compound & symmetry & system & method & result \\
\hline
Cd5ZnSe2S2Te2 & Cm & - & DFT-HSE06 & theoretical density 5.322 g/cc; nearest-neighbor distance averaged over all atoms 2.570 Å; lattice constant a 15.99 Å; lattice parameter b 4.336 Å; lattice parameter c 10.30 Å; conventional unit cell angle β 105.2 degrees \\
ScNb$_{2}$Al$_{4}$ & I4/mmm, no. 139 & - & DFT-r2SCAN & theoretical density 4.512 g/cc; nearest-neighbor distance averaged over all atoms 2.714 Å; lattice constant a 6.768 Å; lattice parameter c 5.442 Å; ⟨d⟩ from the Nb site to its 10 NNs 2.784 Å \\
Hf4AuC2P & P-6m2 & - & DFT-r2SCAN & theoretical density 12.71 g/cc; nearest-neighbor distance averaged over all atoms 2.428 Å; lattice constant a 3.361 Å; lattice parameter c 12.90 Å; ⟨d⟩ from the Hf site to its 3 NNs 2.317 Å \\
MoNb2TaC4 & Pmmm & - & DFT-r2SCAN & theoretical density 9.642 g/cc; nearest-neighbor distance averaged over all atoms 2.213 Å; lattice constant a 3.142 Å; lattice parameter b 4.452 Å; lattice parameter c 6.288 Å; ⟨d⟩ from the Mo site to its 6 NNs 2.229 Å \\
Ca$_{6}$TiS$_{8}$ & Fm$\bar{3}$m, no. 225 & - & DFT-HSE06 & theoretical density 2.546 g/cc; nearest-neighbor distance averaged over all atoms 2.658 Å; lattice constant a 11.24 Å; ⟨d⟩ from the Ti site to its 6 NNs 2.483 Å \\
BaCdB$_{2}$O$_{5}$ & C2, no. 5 & - & DFT-r2SCAN & theoretical density 4.686 g/cc; nearest-neighbor distance averaged over all atoms 1.606 Å; lattice constant a 6.665 Å; lattice parameter b 9.418 Å; lattice parameter c 3.976 Å; conventional unit cell angle β 93.65 degrees \\
Ta$_{6}$Ni$_{3}$Pt & Amm2, no. 38 & - & DFT-r2SCAN & theoretical density 15.53 g/cc; nearest-neighbor distance averaged over all atoms 2.664 Å; lattice constant a 4.528 Å; lattice parameter b 4.527 Å; lattice parameter c 15.20 Å; mean Ni–neighbor distance (9 nearest neighbors) 2.659 Å \\
La$_{4}$Pt$_{2}$CuAg$_{5}$ & Fmm2, no. 42 & - & DFT-r2SCAN & theoretical density 9.031 g/cc; nearest-neighbor distance averaged over all atoms 2.810 Å; lattice constant a 7.529 Å; lattice parameter b 9.470 Å; lattice parameter c 15.97 Å; mean Cu–neighbor distance (3 nearest neighbors) 2.562 Å \\
HfV$_{2}$Si$_{6}$ & C222, no. 21 & - & DFT-r2SCAN & theoretical density 6.046 g/cc; nearest-neighbor distance averaged over all atoms 2.508 Å; lattice constant a 4.724 Å; lattice parameter b 8.075 Å; lattice parameter c 6.465 Å; ⟨d⟩ from the Hf site to its 10 NNs 2.679 Å \\
Ga5AlSb6 & P31m & - & DFT-r2SCAN & theoretical density 5.291 g/cc; nearest-neighbor distance averaged over all atoms 2.654 Å; lattice constant a 7.494 Å; lattice parameter c 7.137 Å; ⟨d⟩ from the Sb site to its 4 NNs 2.659 Å \\
Be2TeO & P-4m2 & - & DFT-r2SCAN & theoretical density 4.929 g/cc; nearest-neighbor distance averaged over all atoms 1.978 Å; mean Te–neighbor distance (4 nearest neighbors) 2.359 Å; mean O–neighbor distance (4 nearest neighbors) 1.851 Å \\
Fe$_{2}$GaGe & Fm$\bar{3}$m, no. 225 & - & DFT-r2SCAN & theoretical density 9.150 g/cc; nearest-neighbor distance averaged over all atoms 2.465 Å; lattice constant a 5.692 Å; ⟨d⟩ from the Fe site to its 8 NNs 2.465 Å \\
ScInCu$_{2}$O$_{4}$ & P$\bar{3}$m1, no. 164 & 1 + 1 superlattice & DFT-PBEsol & theoretical density 5.546 g/cc; nearest-neighbor distance averaged over all atoms 1.900 Å; lattice constant a 3.256 Å; lattice parameter c 11.44 Å; mean Sc–neighbor distance (6 nearest neighbors) 2.125 Å; mean In–neighbor distance (6 nearest neighbors) 2.173 Å \\
NaLi$_{3}$Sr$_{2}$S$_{4}$ & Cm, no. 8 & - & DFT-r2SCAN & theoretical density 2.667 g/cc; nearest-neighbor distance averaged over all atoms 2.619 Å; lattice constant a 15.73 Å; lattice parameter b 4.228 Å; lattice parameter c 7.345 Å; conventional unit cell angle β 117.7 degrees \\
MgHg$_{2}$Zn$_{5}$Te$_{8}$ & P3m1, no. 156 & - & DFT-r2SCAN & theoretical density 5.962 g/cc; nearest-neighbor distance averaged over all atoms 2.679 Å; lattice constant a 4.426 Å; lattice parameter c 29.11 Å; ⟨d⟩ from the Te site to its 4 NNs 2.719 Å \\
Al$_{5}$Sn & Cmmm, no. 65 & - & DFT-r2SCAN & theoretical density 3.942 g/cc; nearest-neighbor distance averaged over all atoms 2.815 Å; lattice constant a 4.189 Å; lattice parameter b 12.71 Å; lattice parameter c 4.014 Å; ⟨d⟩ from the Al site to its 12 NNs 2.924 Å \\
Ag2PbSiS2Se2 & Fmm2, No. 42 & - & DFT-HSE06 & theoretical density 5.549 g/cc; nearest-neighbor distance averaged over all atoms 2.377 Å; lattice constant a 7.973 Å; lattice parameter b 9.204 Å; lattice parameter c 10.98 Å; ⟨d⟩ from the Pb site to its 4 NNs 2.905 Å \\
KLi2P & Fm-3m & - & DFT-PBEsol & theoretical density 1.948 g/cc; nearest-neighbor distance averaged over all atoms 2.854 Å; lattice constant a 6.591 Å; ⟨d⟩ from the Li site to its 8 NNs 2.854 Å \\
V$_{7}$W & I4/mmm, no. 139 & - & DFT-r2SCAN & theoretical density 8.257 g/cc; nearest-neighbor distance averaged over all atoms 2.584 Å; lattice constant a 4.254 Å; lattice parameter c 12.01 Å; ⟨d⟩ from the W site to its 8 NNs 2.613 Å \\
CaAgRhH$_{6}$ & F$\bar{4}$3m, no. 216 & +0.75% uniaxial strain along [001] & DFT-r2SCAN & theoretical density 4.935 g/cc; nearest-neighbor distance averaged over all atoms 1.835 Å; shortest center-to-vertex distance in the Rh coordination polyhedron 1.652 Å; longest Rh bond length in the first coordination shell 1.653 Å; average Poisson strain -0.221 % \\
GeB$_{2}$ZrS$_{3}$O$_{3}$ & P1, no. 1 & - & DFT-r2SCAN & theoretical density 3.134 g/cc; nearest-neighbor distance averaged over all atoms 1.663 Å; lattice constant a 5.403 Å; lattice parameter b 5.707 Å; lattice parameter c 6.772 Å; ⟨d⟩ from the Ge site to its 6 NNs 2.906 Å \\
LiAgAsCl$_{6}$ & C2, no. 5 & - & DFT-r2SCAN & theoretical density 2.855 g/cc; nearest-neighbor distance averaged over all atoms 2.380 Å; conventional unit cell angle β 116.6 degrees; ⟨d⟩ from the Li site to its 6 NNs 2.551 Å \\
W$_{2}$ZnS$_{4}$ & Fd$\bar{3}$m, no. 227 & - & DFT-r2SCAN & theoretical density 7.469 g/cc; nearest-neighbor distance averaged over all atoms 2.313 Å; lattice constant a 9.995 Å; average distance from the S site to its first coordination shell 2.260 Å \\
Mn$_{2}$CoNi$_{9}$ & P$\bar{3}$m1, no. 164 & - & DFT-r2SCAN & theoretical density 8.767 g/cc; nearest-neighbor distance averaged over all atoms 2.473 Å; lattice constant a 4.995 Å; lattice parameter c 6.109 Å; ⟨d⟩ from the Co site to its 12 NNs 2.480 Å \\